First-principles data

Q: What does HSE06 give for a pair made of H in an interstitial position and Mn substituting for Ga in wurtzite gallium nitride (P6$_3$mc) (charge +1, spin 2, about Cs symmetry, nucleus: Ga with 4 N at 1.94 to 2.02 Å, 4.45 Å from the atom with the most spin) (remark: the isotropic part lacks core polarization)?
A: The principal value of A(⁶⁹Ga) closest to zero is 16.3 MHz, the gallium-69 hyperfine parameter along the principal axis of second-strongest coupling is 16.3 MHz and the largest-magnitude principal value of the ⁶⁹Ga hyperfine tensor is 22.0 MHz.

Task: estimate the HSE06 result for a pair made of Ga substituting for Hf and C substituting for O in HZO (Pc) (polar orthorhombic phase, Hf and Zr in alternate (001) planes, charge 0, spin 1/2, on the O site with 2 Hf and 1 Zr at a mean 2.11 Å, about C1 symmetry, nucleus: Ga with 3 O at 1.83 to 1.97 Å and 1 C at 1.90 Å, part of the defect, 1.9 Å from the atom with the most spin) (remark: this charge is never the stable one; the isotropic part lacks core polarization).
Answer: principal value of A(⁶⁹Ga) closest to zero -212 MHz, gallium-69 hyperfine parameter along the principal axis of second-strongest coupling -233 MHz and largest-magnitude principal value of the ⁶⁹Ga hyperfine tensor -236 MHz

Task: estimate the HSE06 result for a pair made of Ge substituting for Ga and Ca substituting for Ga in β-gallium oxide (charge +1, spin 1/2, on the Ga site with 4 O at a mean 1.84 Å and the Ga site with 6 O at a mean 2.00 Å, about C1 symmetry, nucleus: Ga with 4 O at 1.81 to 1.91 Å, 1.91 Å from the atom with the most spin) (remark: the isotropic part lacks core polarization).
Answer: principal value of A(⁶⁹Ga) closest to zero -69.9 MHz, gallium-69 hyperfine parameter along the principal axis of second-strongest coupling -74.4 MHz and largest-magnitude principal value of the ⁶⁹Ga hyperfine tensor -76.6 MHz

Q: What does HSE06 give for Hf substituting for Ga in zinc-blende gallium phosphide (F$\bar{4}$3m) (charge -1, spin 1, about C3v symmetry, nucleus: Ga with 4 P at 2.35 to 2.36 Å, 7.73 Å from the atom with the most spin, mean of 6 alike) (remark: rough, as it's sensitive to the k-mesh; the isotropic part lacks core polarization)?
A: The principal value of A(⁶⁹Ga) closest to zero is 9.81 MHz, the gallium-69 hyperfine parameter along the principal axis of second-strongest coupling is 9.97 MHz and the largest-magnitude principal value of the ⁶⁹Ga hyperfine tensor is 11.0 MHz.

Q: What does HSE06 give for Ga on As's site next to Ga on As's site in zinc-blende GaAs (F-43m) (charge -1, spin 1/2, about C1 symmetry, nucleus: Ga with 4 Ga at 2.37 to 2.53 Å, part of the defect, 3.59 Å from the atom with the most spin) (remark: sensitive to the k-mesh; rough, as it's sensitive to the k-mesh; the isotropic part lacks core polarization)?
A: The principal value of A(⁶⁹Ga) closest to zero is 2.92 MHz, the gallium-69 hyperfine parameter along the principal axis of second-strongest coupling is -6.03 MHz and the largest-magnitude principal value of the ⁶⁹Ga hyperfine tensor is 12.3 MHz.